Computed values

formula  space group  system  theory  remark  electron affinity (semilocal DFT) [eV]  ionization potential (semilocal DFT) [eV]  experimental value
orthorhombic SrZnO₂  Pnma  (1 0 1) surface plane  r2SCAN  -  1.68  4.46  -
monoclinic MgZn₂Te₃  Cc  (0 1 0) surface plane  r2SCAN+rVV10  -  3.46  5.64  -
rhombohedral La₃YO₆  R-3  (21-34) surface plane  r2SCAN  -  0.42  4.72  -
orthorhombic CoC₂N₄H₂  Pnnm  (1 0 1) surface plane  r2SCAN+rVV10  the crystal distorts in a learned potential  4.06  4.91  -
tetragonal CuBS₂  I-42d  (1 1 0) surface plane  r2SCAN+rVV10  -  3.43  5.33  -
rutile SnO₂  -  (1 1 0) surface plane  r2SCAN  -  6.49  8.26  SnO2 (P42/mnm): electron affinity 4.8 eV, ionisation energy 7.9 eV
CaLu2O4  Pnma  (001) surface  r2SCAN  -  1.74  5.77  -
monoclinic Ag₂CdSnSeS₃  Cm  (1 1 1) surface plane  r2SCAN+rVV10  a learned potential puts a cut that couldn't be used 0.15 J/m² lower  5.23  5.71  -
monoclinic GeS₃  P2₁/m  (0 0 1) surface plane  r2SCAN+rVV10  -  4.26  5.11  -
pyrochlore Hg₂Ni₂OF₆  -  (1 1 0) surface plane  r2SCAN+rVV10  from the mean of two faces 0.3 eV apart; about 0.7 eV more on a face of like energy  5.56  5.95  -
wurtzite-derived orthorhombic ZnSnN₂  Pna2₁  (1 2 0) surface plane  r2SCAN  -  4.99  5.51  -
Ba2Bi2O2Te3  C2/m  (20-1) surface  r2SCAN+rVV10  -  3.31  4.79  -
chalcopyrite MgGeP₂  -  (1 1 0) surface plane  r2SCAN+rVV10  -  3.87  5.52  -
Hg2Sb3Cl  C2/c  (110) surface  r2SCAN+rVV10  -  4.41  5.19  -
tetragonal Ir₄Si₅  P-4c2  (1 1 2) surface plane  r2SCAN+rVV10  the crystal distorts in a learned potential  4.24  4.65  -
orthorhombic CaNb₃O₆  Immm  (1 0 1) surface plane  r2SCAN  -  3.04  3.23  -
monoclinic Sc₂OSe₂  C2/m  (0 1 0) surface plane  r2SCAN  about 1.2 eV more on a face of like energy  3.53  4.94  -
orthorhombic perovskite BaPbO₃  -  (1 0 1) surface plane  r2SCAN+rVV10  from the mean of two faces 1.6 eV apart; about 1.6 eV more on a face of like energy; a learned potential puts a cut that couldn't be used 0.08 J/m² lower  4.67  4.97  -
CuIrF6  R-3  (01-12) surface  r2SCAN+rVV10  -  7.11  7.31  -
rhombohedral MnReF₆  R-3  (01-12) surface plane  r2SCAN+rVV10  -  4.55  7.11  -
monoclinic ScP₅  P2₁/m  (1 0 0) surface plane  r2SCAN+rVV10  -  4.87  5.23  -
rhombohedral Cu₃VTe₃Se  R3m  (10-11) surface plane  r2SCAN+rVV10  -  3.65  4.29  -
orthorhombic TmAuMo₂O₈  Pmmn  (0 0 1) surface plane  r2SCAN  4f levels left out  4.35  7.19  -
Ga2SnTe  I-42d  (110) surface  r2SCAN+rVV10  -  4.22  4.60  -